Simulation summary

| crystal | system | functional | remark | core-level C 1s binding-energy shift (relative to C bonded to 3 H and C in gaseous HNEt2) [eV] |
|---|---|---|---|---|
| amorphous SiO2 with a surface OH density of 4.1 nm⁻² | C atom (in C4H12N, which has no bond to the surface; bonded to 3 H and C; 2.0 Å below the adsorbate-free surface's top heavy atom) of reacted HNEt2 (turned into C4H12N (with H from the slab, with no bond to the surface)), adsorbed at a surface density of 0.69 × 10¹⁴ per cm² | PBEsol ΔSCF on r2SCAN+rVV10 geometries | not checked against measurements; one small patch, and a learned potential made the glass; the surface is metastable, as it has a lower form; other products may be lower | -0.25 |